First-principles data

Task: estimate the r2SCAN+rVV10 with HSE06 band edges result for Pd on Al's site in In3AlAs4 (space group P-43m) (an ordered alloy, in the growth that favours it most, with chemical potentials relative to the elements of -0.78 eV for Pd and -1.06 eV for Al) (remark: not checked against measurements).
Answer: midgap formation energy 2.28 eV

Task: estimate the hybrid DFT (HSE06) result for La on Mg's site in MgZnO2 (space group Pmc21) (an ordered alloy, with the pure elements as reservoirs) (remark: a hybrid suits this metal reservoir poorly; not checked against measurements).
Answer: midgap formation energy -1.54 eV, favoured charge state with the Fermi energy at the middle of the band gap 1 e and E_f(q = +1, EF = E_VBM) -3.47 eV

Task: estimate the rev-vdW-DF2 with HSE06 band edges result for cobalt on the gallium site in GaAl3P4 (space group P-43m) (ordered alloy, chemical potentials referenced to the elemental phases) (remark: not checked against measurements).
Answer: midgap formation energy 1.88 eV and favoured charge state with the Fermi energy at the middle of the band gap -1 e

Q: What does hybrid DFT (HSE06) give for the potassium interstitial in rhombohedral moly disulfide (μi = μi(pure element) for every species) (remark: a lower state may be missing; not checked against measurements)?
A: The midgap formation energy is 1.32 eV, the favoured charge state with the Fermi energy at the middle of the band gap is 1 e and the E_f(q = +1, EF = E_VBM) is 0.67 eV.